Simulation summary

rev-vdW-DF2 gives an ordered monolayer of the silanetriol C18H40O3Si (O-H* + R-Si(OH)3 → O-Si(OH)2R* + H2O, R = octadecyl) on hydroxylated rutile SnO2(110), with 4.7 terminal OH and 4.7 bridging OH per nm² (4.66 molecules per nm², 2 per cell) (remark: this kind of calculation missed its lab check; sensitive to the slab's thickness; such tilts were far too large; the silanes aren't cross-linked) a tail tilt ⟨θ⟩ from the surface normal of 37 deg.